formula	system	functional	remark	Bader atomic charge of the H atom taking part in the reaction, at the transition state [e]	Bader atomic charge of the Ru atom taking part in the reaction, at the transition state [e]	Bader atomic charge of the C atom taking part in the reaction, at the transition state [e]
amorphous WO3 with 4.1 × 10¹⁴ OH/cm² (model of W native oxide)	reaction [C4H9O3P]H* + Ru(EtCp)2 → [C4H9O3P]Ru(EtCp)* + EtCpH (Ru(EtCp)2 = bis(ethylcyclopentadienyl)ruthenium) at a full inhibitor layer of butylphosphonic acid (bound by BuPO3H2 + OH* → PC4H10O3* + H2O; 1.4 per nm²), 1.46 nm² cell	r2SCAN+rVV10	may be too low, as electrons probably enter the slab's coarsely sampled conduction band; one patch of a glass that a learned potential made	0.42	0.90	-0.18